Compound & Symmetry & Method & Total magnetic moment per atom [Bohr magnetons per atom] \\
\hline
orthorhombic LiBrO$_3$ & No. 62 & r²SCAN & 0.0 \\
trigonal Be$_9$BO$_9$N & No. 156 & r²SCAN & 0.0 \\
hexagonal Pt$_3$Hf$_5$C & No. 193 & r²SCAN & 0.0 \\
GdMg6Pt3 & P63/m & r²SCAN & 0.0 \\
ThAg2P2 & P-3m1 & r²SCAN & 0.0 \\
As4TeSeS3 & P21 & r2SCAN+D4 & 0.0 \\
K2MnCl6 & Fm-3m & r²SCAN & 0.0 \\
monoclinic AuOBr & No. 14 & r2SCAN+D4 & 0.0 \\
Sc2OsCd & Fm-3m & r²SCAN & 0.0 \\
orthorhombic VLi$_2$I$_4$ & No. 65 & r2SCAN+rVV10 & 0.0 \\
FrFeSn2O6 & #162 & r2SCAN+U & 0.0 \\
tetragonal Zn$_4$BaSiAs$_2$ & No. 123 & r²SCAN & 0.0 \\
orthorhombic Gd$_4$O$_4$Se$_3$ & No. 38 & GGA-PBE & 0.0 \\
orthorhombic Hf$_2$TeO$_6$ & No. 41 & r²SCAN & 0.0 \\
tetragonal CuNa$_3$SeCl$_2$ & No. 129 & r2SCAN+rVV10 & 0.0 \\
tetragonal AlFeSr$_3$O$_7$ & No. 107 & r²SCAN & 0.3 \\